Calculated properties

With rev-vdW-DF2, we obtain for the reaction Al(N(CH3)2)(C2H5)2* → Al(C2H5)2* + N(CH3)2* on Al/Sc-terminated Al3Sc(111) (remark: this method missed its lab check) an E_a from the adsorbed reactant of 0.61 eV and a transition-state energy relative to the gas-phase reactant of -1.26 eV.
With r2SCAN, we obtain for amorphous InGaZnO4 (quenching rate = 270 K/ps) with one O atom replaced by N (at an O site originally bonded to Ga at 1.90 Å, Ga at 2.04 Å, In at 2.12 Å, In at 2.30 Å, Fermi level at the conduction band minimum, against ½N2 and ½O2) (remark: a learned potential made the glass; not checked against measurements, and a related check on crystals missed; one site in one model) an energy of formation for charge state +1 of 5.15 eV and an energy of formation for charge state -1 of 4.27 eV.
Calculations on an O atom (bonded to 1 In and 2 Ga; 2.64 Å from the defect) at an O vacancy holding one H (charge -1; as H on metal; the missing O was bonded to 3 Ga; nearest metals Ga at 2.1 Å, Ga at 2.2 Å, Ga at 2.3 Å, Ga at 3.1 Å and Ga at 3.7 Å) in amorphous indium-gallium oxide (1:5 In:Ga) with HSE06 on r2SCAN geometries (remark: such values missed their lab check; a learned potential made the glass; metals trap two of the electrons, and in HSE06 such forms are almost never as stable as charge +1; includes a lasting rearrangement of the glass) yield a ¹⁷O quadrupolar coupling constant C_Q of 6.98 MHz.
Calculations on a Ti atom (bonded to 4 Cl, and to Ru of the surface) of intact adsorbed TiCl4 on clean Ru(0001) (coverage 0.99 per nm²) with r2SCAN+rVV10 yield a shortest Ti-Cl bond distance of 2.40 Å, a max. Ti-Cl bond distance of 2.47 Å, a Ti(adsorbate)-Ru(surface) bond distance of 2.18 Å and a height z (z = 0 at the top heavy atom of the adsorbate-free surface) of 2.1 Å.
Calculations on hafnium-doped R3m InGaZnO4 with a dopant concentration of 3.1×10²¹ cm⁻³ (25% of the indium sites) (crystal with Ga and Zn in separate layers, periodic array of neutral dopants, at the undoped r2SCAN lattice, no spin-orbit coupling) with r2SCAN (remark: the same calculation in HSE06 missed its lab check) yield a ΔE_BM (pristine host, rigid-band model, equal electron density) of 1.984 eV, an optical mass for the same number of electrons added to the frozen bands of the undoped host of 0.659 mₑ and an unscreened plasma frequency ħω_p (rigid-band model of the undoped host, same electron density) of 2.53 eV.
Calculations on the reaction Zr* + 4 F* + SiBr4(g) → Zr vacancy + ZrF3Br(g) + SiFBr3(g) at a top Zr atom (originally bonded to 6 F) on β-phase ZrF4(100) (1.54 nm² cell) with r2SCAN+rVV10 (remark: this method missed its lab check on which materials etch) yield an overall reaction energy, normalized per atom removed of 3.08 eV.
With ωB97M-V//ωB97X-D3(BJ), we obtain for gaseous Ir(EtCp)(C2H4) (name: (ethylcyclopentadienyl)(ethylene)iridium) a contribution of iridium 5d atomic orbitals to the molecular orbital holding the excess electron in the relaxed anion of 55 %, a contribution of carbon 2p atomic orbitals to the molecular orbital holding the excess electron in the relaxed anion of 33 %, a contribution of hydrogen 1s atomic orbitals to the molecular orbital holding the excess electron in the relaxed anion of 4 % and a √⟨r²⟩ of the excess-electron orbital at the anion's equilibrium structure of 1.9 Å.
Calculations on the reaction Mo((CH3)3CNH)(NH)* → Mo((CH3)3CN)(NH)* + H* on Mo/N-terminated β-Mo2N(001) with RPBE//rev-vdW-DF2 (remark: the barrier may be too low, as DFT didn't follow the whole path) yield an E_a from the adsorbed reactant of 0.76 eV.